{"compound": "BaSrHf2O6", "space_group": "I-42m", "method": "PBE+U", "electron effective mass m* [m₀]": 0.63}
{"compound": "HfWTi3C5", "space_group": "R3m", "system": "-1.5% biaxial strain in the (0001) plane", "method": "DFT-r2SCAN", "computed bandgap [eV]": 0.00}
{"compound": "Sn2GeSiO8", "space_group": "Cmm2", "system": "+1% biaxial strain in the (001) plane", "method": "mBJ", "computed bandgap [eV]": 2.81}
{"compound": "LiNiGa2", "space_group": "Fm-3m", "method": "DFT-PBEsol", "remark": "without LO-TO splitting", "ω_max(Γ) [cm⁻¹]": 428}
{"compound": "SrCaPt6O8", "space_group": "Pm-3", "method": "DFT-r2SCAN", "density of states within about 0.4 eV of the Fermi energy [states/eV per atom]": 0.194}
{"compound": "BaZrO2F2", "space_group": "R3m", "method": "SevenNet-0 (machine-learned potential)", "incompressibility [GPa]": 114}
{"compound": "BiSb3Te6", "system": "sheet", "method": "DFT (LDA)", "VBM depth below vacuum [eV]": 5.36}
{"compound": "Ge2MoCrTe6", "system": "2D sheet, +2% uniaxial strain in its plane, at right angles to a shortest lattice vector", "method": "PW91", "total magnetic moment per atom [Bohr magnetons per atom]": 0.60}